Task: estimate the DFT-r2SCAN result for HfTi2MnCo8 (11-23) (space group R3m).
Answer: surface energy γ 2.62 J m-2

Q: What does DFT-r2SCAN give for ScMoSi (space group P-62m)?
A: The volume is 16.8 Å³ per atom.

Task: estimate the DFT-r2SCAN result for KNaCdO2 (space group C2/c).
Answer: shear modulus 14 GPa and E 39 GPa

Q: What does DFT-r2SCAN give for chalcopyrite CdSiAs2 (space group I-42d)?
A: The volume is 23.9 Å³ per atom.

Q: What does DFT-r2SCAN give for ZrNbP (space group Pnma)?
A: The E_form is -1.20 eV/atom.

Task: estimate the r2SCAN+D4 result for C6H4P4N2F8 (space group P-1).
Answer: crystal lattice energy 105.7 kJ mol⁻¹

Task: estimate the DFT-r2SCAN result for Cs3Mg2H7 (space group I4/mmm) (remark: the crystal is unstable).
Answer: decomposition energy per H2 released -0.26 eV per molecule

Q: What does DFT-HSE06 give for K3SbS4 (space group I-43m)?
A: The calculated Eg^dir is 3.50 eV.

Task: estimate the DFT-r2SCAN result for Fe2Co (103) (space group I4/mmm).
Answer: electron work function 4.91 eV

Task: estimate the DFT-r2SCAN result for TiFeCoSi (space group F-43m).
Answer: volume 11.6 Å³ per atom

Q: What does DFT-r2SCAN give for Sc4MgNi (space group F-43m)?
A: The E_form is -0.17 eV/atom.

Task: estimate the DFT-r2SCAN result for W3Re (space group Fm-3m).
Answer: E_form 0.03 eV/atom

Task: estimate the DFT-r2SCAN result for LaCu4Si3 (space group P4/mmm).
Answer: bulk modulus B0 117 GPa

Q: What does DFT-r2SCAN give for the (100) surface of MgCd3Te4 (space group Amm2)?
A: The surface energy γ is 0.30 J m-2.

Task: estimate the optB86b-vdW result for AsTeSe2 (space group P1).
Answer: ρ 5.06 g/cc and energy above the convex hull of competing phases 101 meV per atom

Q: What does r2SCAN+U+rVV10 give for Mn3(SeO3)4 (space group P-1)?
A: The shear modulus is 16 GPa and the E is 41 GPa.

Task: estimate the DFT-r2SCAN result for Ba2CaMoO6 (space group Fm-3m).
Answer: calculated E_gap 2.49 eV

Q: What does DFT-r2SCAN give for Ti2MoAl (space group P4/mmm)?
A: The net spin moment is 0.00 μB/atom.

Q: What does the RPA on the spins' coupling (on r2SCAN+U's orbitals) give for Li5Fe7O12 (space group C2) (u: 2.5)?
A: The FM stabilisation energy in the random-phase approximation (RPA) is -22 meV per magnetic atom.

Q: What does PBEsol+DMFT at 600 K with J = 1 eV and a fixed double counting give for Ti5Mn7 (space group P-3m1) (j: 1.0, double counting: fixed, bands: pbesol, kelvin: 600)?
A: The magnetic-ion contribution to the states at the poorer edge of the DMFT gap (0 if there is no gap or a wide band sets it) is 0.00 %.

Task: estimate the DFT-r2SCAN result for C14 MgCo2 (space group P6_3/mmc).
Answer: bulk modulus B0 124 GPa

Task: estimate the DFT-r2SCAN result for MnGaB (space group Cmmm).
Answer: net spin moment 0.00 μB/atom

Q: What does r2SCAN+rVV10 give for In2BiP (space group I-42d)?
A: The E_form is -0.16 eV/atom.

Q: What does r2SCAN+DMFT at 600 K with a fixed double counting, paramagnetic give for Ta3Fe7NiPt (space group P3m1)?
A: The Eg (DMFT, paramagnetic) is 0.0 eV, the largest equal-time local moment along one axis in DMFT is 1.97 μB and the local magnetic moment at long times in dynamical mean-field theory is 0.85 μB.

Q: What does DFT-r2SCAN give for Ru2VIn (space group Fm-3m)?
A: The ρ is 10.32 g/cc, the energy above the convex hull of competing phases is 52 meV per atom, the cohesive energy is 5.13 eV/atom and the electronic density of states at the Fermi level N(EF) is 0.15 per eV per atom.

Q: What does AFQMC on cohesion (with the RPA's size correction) give for CaAgF3 (space group R3c)?
A: The cohesive energy from auxiliary-field quantum Monte Carlo is 4.37 eV/atom and the correlation fraction of the cohesive energy (E_coh^corr/E_coh) is 26.5 %.

Q: What does DFT-r2SCAN give for the (0001) surface of CuFeO3 (space group R-3)?
A: The surface energy γ is 0.77 J m-2.

Q: What does DFT-r2SCAN give for Na2Al2TeS3 (space group C2)?
A: The volume is 24.9 Å³ per atom.

Task: estimate the r2SCAN+rVV10 result for CaPbSe2 (001) (space group P4/mmm).
Answer: surface energy γ 0.45 J m-2

Q: What does DFT-r2SCAN give for HfZr4C4 (space group I4/m)?
A: The shear modulus is 141 GPa and the E is 340 GPa.

Q: What does r2SCAN+rVV10 give for Li3P11 (space group Cm)?
A: The net spin moment is 0.00 μB/atom.

Task: estimate the DFT-r2SCAN result for Ti10Sn3Sb3 (space group P-62m).
Answer: bulk modulus B0 115 GPa